| Crystal | Symmetry | System | Method | Remark | Result |
|---|---|---|---|---|---|
| CoSi2 | Fm-3m | randomly placed interstitial C atoms, 12.1 per 100 lattice sites, begun on the site that a DFT search chose, begun with parallel moments | DFT (PBEsol) | the interstitials may not be on their most stable site; many defects may have changed form on relaxing; some light atoms bonded to each other; not fully relaxed | closest C···C contact 1.45 angstrom; minimum interatomic distance r_min for C-Co pairs 1.73 angstrom; minimum interatomic distance r_min for C-Si pairs 1.75 angstrom; closest Co···Co contact 2.71 angstrom; minimum interatomic distance r_min for Co-Si pairs 2.12 angstrom; closest Si···Si contact 2.34 angstrom |
| amorphous Ru72Ta18C10 | - | melt-quenched | DFT (PBEsol) | a learned potential made the glass | smallest distance between two carbon atoms 3.02 angstrom; separation of the closest C–Ta pair 2.14 angstrom; separation of the closest C–Ru pair 1.96 angstrom; smallest distance between two tantalum atoms 2.87 angstrom; separation of the closest Ta–Ru pair 2.44 angstrom; smallest distance between two ruthenium atoms 2.35 angstrom |